Computed values

compound & system & theory & remark & overall reaction energy per atom removed [eV] \\
\hline
amorphous Al2O3 with 7.2 F per nm² & reaction Al* + 3 F* + 2 Zn(C2H5)2(g) → Al vacancy + AlF(C2H5)2(g) + 2 ZnF(C2H5)(g) at a top Al atom (originally bonded to 2 O and 2 F), 1.11 nm² cell & r2SCAN+rVV10 & this method missed its lab check on which materials etch; one patch of a glass that a learned potential made; the surface is metastable, as it has a lower form & 4.69 \\
Rh(111) with a single adatom & reaction Rh* + 2 HCl(g) + 3 CO(g) → RhCl2(CO)3(g) + H2(g) at the added Rh atom (originally bonded to 3 Rh), A = 1.55 nm² per surface cell & RPBE//r2SCAN+rVV10 & not checked against measurements; its electronic state is in doubt; r2SCAN+rVV10's magnetism here may be an artefact & -2.17 \\